Simulation summary

compound; system; theory; remark; ²⁷Al quadrupolar coupling constant [MHz]; atomic spin population (Voronoi partitioning) [electrons]
sapphire (Al₂O₃); F incorporated on the O sublattice complexed with Mg incorporated on the Al sublattice (F(O)–Mg(Al)), charge +1, spin 1/2, about C1 symmetry, nucleus: Al with 6 O at 1.83 to 1.98 Å, 1.88 Å from the atom with the most spin; PBEsol on HSE06 geometries; HSE06, which gave the structure, may spread the hole too far; -2.24; -0.004
2H-AlN; Be incorporated on the Al sublattice complexed with Y incorporated on the Al sublattice (Be(Al)–Y(Al)), charge 0, spin 1/2, about C1 symmetry, nucleus: Al with 4 N at 1.88 to 1.90 Å, 4.37 Å from the atom with the most spin; r²SCAN on HSE06 geometries; -; -1.49; 0.015